Calculated properties

r²SCAN+rVV10 predicts that the band of the bend of OH bonded to two Hf (the 3rd highest in wavenumber of 4 such; 3 modes per cell) at the reacting site after the step O-H* + MoO2Cl2 → O-MoO2Cl* + HCl on hydroxylated m-HfO₂(001) surface at a bridging OH coverage of 7.6 nm⁻² (1.1 nm² cell) (remark: not checked against measurements; the product may have lower forms) has an infrared band strength per cell for out-of-plane polarisation of 22 km/mol.

LAK on r²SCAN geometries predicts that a Ga atom (bonded to 4 O; 3.83 Å from the defect) at an O vacancy (charge 0; the missing O was bonded to 3 In and 1 Ga; nearest metals In at 1.7 Å, Ga at 2.1 Å, In at 2.3 Å, In at 2.4 Å and Ga at 3.0 Å) in indium gallium oxide (amorphous, 1 In per 2 Ga) (remark: such values missed their lab check; a learned potential made the glass) has a gallium-71 quadrupolar coupling C_Q of -21.2 MHz.

LDA + Kubo-Greenwood on PBEsol geometries gives antimony atoms randomly occupying molybdenum lattice sites in Mo (space group Im3̄m) (3.0 per 100 lattice sites, atoms at rest, averaged over directions) a residual resistivity ρ_0 of 23.0 μΩ-cm and a concentration-normalised residual resistivity of the defects of 7.7 μΩ cm per % of sites.

PBE0-D3(BJ) on r²SCAN+rVV10 geometries predicts that the reaction Ti-O + CH3OH → Ti-OCH3 + H-O of one molecule with one Ti-O bond in amorphous TiO₂ network (at one 2.08 Å bond picked for a low transition state, with the attacked Ti bonded to 5 O, and the leaving O to 2 Ti at an angle of 143° to the bond) (remark: a learned potential made the glass; the attacked bond doesn't fully break) has a calculated band gap E_g at Γ for the transition structure of 4.89 eV and a calculated Γ-point electronic gap of the cell in the reaction's final state of 4.44 eV.